First-principles data

1. TiN(111) with a complete O monolayer at the would-be N positions and 1/3 ML of H bound to O, surface Ti atom (bonded to 3 O, and to 2 F of the adsorbate; 1.0 Å above the adsorbate-free surface's top heavy atom) beside reacted XeF2 (split into Xe (with no bond to the surface) and 2 × F (on Ti)), areal coverage of 1.08 per square nanometer: r2SCAN+rVV10 (remark: an idealized termination; other products may be lower) shortest Ti-O bond distance 1.83 Å, d_max(Ti–O) 2.27 Å, shortest Ti–F_ads bond distance 1.80 Å, longest surface–adsorbate Ti–F bond 1.82 Å
2. bare (110)-oriented surface of rutile-structured TiO2, surface Ti atom (bonded to 5 O, and to N of the adsorbate; 0.9 Å below the adsorbate-free surface's top heavy atom) beside the adsorbed product of the step SiMe3(NMe2) → SiMe3* + NMe2*, areal coverage of 0.87 per square nanometer: r2SCAN+rVV10 (remark: the product may have lower forms) shortest Ti-O bond distance 1.97 Å, d_max(Ti–O) 2.33 Å, Ti–N(ads) bond length 1.89 Å
3. bare α-Al2O3(0001), Ti atom (bonded to 4 O, and to 3 O of the surface) of intact adsorbed Ti(OiPr)4, coverage 0.73 per nm²: r2SCAN+rVV10 shortest Ti-O bond distance 1.81 Å, d_max(Ti–O) 2.11 Å, closest Ti–O contact distance to the surface 2.16 Å, max. Ti-O bond length (adsorbate-substrate) 2.31 Å, vertical offset Δz from the highest non-H atom of the pre-adsorption surface 1.7 Å